Simulation summary

compound & case & method & remark & anion VDE (anion is a weakly bound complex of fragments) [eV] \\
\hline
gaseous GaMe3(thf) & name: trimethyl(tetrahydrofuran)gallium & B2GP-PLYP-D3(BJ)//ωB97X-D3(BJ) & not checked against measurements; the ion is at best metastable & 0.81 \\